Computed values

- HF-mediated Sn–O bond scission in aqueous Sn(CH3)2(OH)-OSn(OH)2CH3 (a molecular model of a tin-oxo photoresist), 3 additional explicit water molecules, 1 M etchant, pathway in which the metal first binds the incoming group: ωB97M-V/SMD//B3LYP-D4 (remark: this method missed its lab check; no saddle was found, so a constrained structure stands in for it; includes the metal's uptake of water; the metal may hold too few waters; forms with a further bridge, which can be much lower, were left out) electronic energy of the third transition state relative to the separated reactants (Sn-O forms and Sn-O breaks) -71.5 kJ/mol
- Al–As bond cleavage in AlCl2(H2O)-AsH2 (a cluster model of AlAs) by HCl in aqueous solution, with 3 extra waters treated explicitly, 1 mol L⁻¹ preassembled etchant, metal first coordinates the incoming group: ωB97M-V/SMD//B3LYP-D4 (remark: this method missed its lab check; the vibrations don't confirm a saddle; includes the metal's uptake of water; the metal may hold too few waters) electronic energy of TS3 (Al-As bond cleavage) relative to the separated reactants -109.5 kJ/mol
- Ga-P bond oxidation in an aqueous medium with H2O2 as the oxidizing agent (GaP represented by a Ga(OH)2(H2O)-PH2 cluster), reactants plus 2 explicit H2O, etchant conc. 1 M, multistep oxidative route: ωB97M-V/SMD//B3LYP-D4 (remark: this method missed its lab check; probably too high, as this functional overestimates saddles with a long O-O bond; includes the metal's uptake of water; the metal may hold too few waters) electronic energy of the third transition state relative to the separated reactants (P-O forms, Ga-P breaks, O-O breaks and H transfer) 44.5 kJ/mol